Calculated properties

| crystal | space group | case | functional | remark | result |
|---|---|---|---|---|---|
| Sc2Pt | #62 | r²SCAN meta-GGA geometry, axes labelled c, a, b from longest to shortest | HSE06 + Boltzmann transport with a constant mean free path | not checked against measurements | transverse orbital magnetoresistance Δρ/ρ (averaged over three axes, with field times mean free path at 100 T nm) 3.2 %; transverse orbital magnetoresistance Δρ/ρ (averaged over three axes, with field times mean free path at 1000 T nm) 77 %; longitudinal orbital magnetoresistance Δρ/ρ (averaged over three axes, with field times mean free path at 100 T nm) 1.5 %; longitudinal orbital magnetoresistance Δρ/ρ (averaged over three axes, with field times mean free path at 1000 T nm) 25 % |
| HBr adsorbed on hydroxylated monoclinic ZrO2(-111), with 4.5 bridging OH per nm² | - | coverage 0.75 per nm², intact | RPBE-D3//r2SCAN+rVV10 | not checked against measurements; at best metastable, as a reacted form is lower in r2SCAN+rVV10 | adsorption energy (negative if bound) -0.31 eV |
| gas-phase dissociative electron attachment e⁻ + InMe(vinyl) → In(vinyl)⁻ + CH3 | - | - | ωB97M-V//ωB97X-D3(BJ) | not checked against measurements | thermochemical threshold energy at 0 K 0.89 eV |
| amorphous Al2O3 with 7.2 OH per nm² | - | Sn atom (bonded to 4 Cl, and to O of the surface) of intact adsorbed SnCl4, coverage 0.90 per nm² | HSE06 ΔSCF on r2SCAN+rVV10 geometries | not checked against measurements; one small patch, and a learned potential made the glass; the surface is metastable, as it has a lower form | core-level Sn 3d5/2 binding-energy shift (relative to Sn bonded to 4 Cl in gaseous SnCl4) -2.33 eV |
| gas-phase conversion of TaI5 to Ta(CH3O)I4 via protonolysis by CH3OH with release of HI | - | - | PBE0-D3(BJ)//ωB97X-D3(BJ) | the same calculation in ωB97M-V missed its lab check on activation energies | activation enthalpy at 298 K (from separated reactants, singlet path) -6.1 kJ/mol |
| O interstitial in amorphous In-Ga-Zn-O (In:Ga:Zn = 3:2:1) | - | mean over 3 sites with 1 In + 1 Ga + 1 Zn around the defect's anion, Fermi level at the conduction band minimum, against ½O2 | DFT-HSE06 | a learned potential made the glass; not checked against measurements, and a related check on crystals missed | formation energy (charge -2) -0.68 eV |
| AlMe3 adsorbed on amorphous SiO2 with 4.1 OH per nm² | - | coverage 0.69 per nm², intact | RPA+rSE@PBEsol//r2SCAN+rVV10 | not checked against measurements; one small patch, and a learned potential made the glass; counts from the monomer, though the vapour can be largely dimers; the surface is metastable, as it has a lower form; at best metastable, as a reacted form is lower in r2SCAN+rVV10 | adsorption energy (negative if bound) -1.05 eV |
| hexagonal La2O3 | P-3m1 | C on O's site, on the 1a site with 6 La + 6 O neighbours at a mean 2.94 Å | DFT-HSE06 | - | distance from the C atom to its nearest neighbour, O (charge +1) 1.43 Å; displacement of the C atom from the lattice site (charge +1) 0.18 Å; distance from the C atom to its nearest neighbour, La (charge -1) 2.73 Å; displacement of the C atom from the lattice site (charge -1) 0.00 Å; distance from the C atom to its nearest neighbour, La (charge -2) 2.67 Å; displacement of the C atom from the lattice site (charge -2) 0.00 Å |